[r2SCAN meta-GGA] Y3Mg2Ir2PtZn in Amm2: unscreened Drude plasma energy = 3.20 eV, minimum principal-axis bare plasma energy ħω_p,min = 2.82 eV, LSPR quality factor −ε′/ε″ (λ = 633 nm) = 0.35, solar absorptivity of the opaque material = 39 %, luminous transmittance of a 10 nm thick film = 26 %, average imaginary part of the interband relative permittivity (800–2500 nm) = 41